First-principles data

saddle point for the gas-phase TaBr2Cl3 + HCl → TaBrCl4 + HBr protonolysis reaction, S = 0 pathway / ωB97X-D3(BJ) / breaking tantalum–bromine bond distance 2.73 Å / Mayer bond order for the Ta-Br bond being cleaved 0.58 / breaking hydrogen–chlorine bond distance 1.59 Å / Mayer bond order for the H-Cl bond being cleaved 0.41 / Ta···Cl separation in the nascent bond 2.54 Å / Mayer bond order (MBO) of the Ta–Cl bond being formed 0.63
encounter complex of TaBr5 and (CH3)2NNH2 in the gas-phase protolysis yielding Ta(CH3N(CH3)NH)Br4 and HBr, 2S+1 = 1 / ωB97X-D3(BJ) / Ta-Br internuclear distance for the bond broken in going from reactants to products 2.48 Å / Mayer bond order of the reaction's scissile Ta–Br bond 1.11 / H-N internuclear distance for the bond broken in going from reactants to products 1.02 Å / Mayer bond order of the reaction's scissile H–N bond 0.95 / distance between the Ta and N atoms that become bonded in the reaction 2.35 Å / tantalum-nitrogen bond order from Mayer analysis for the bond that the reaction forms 0.43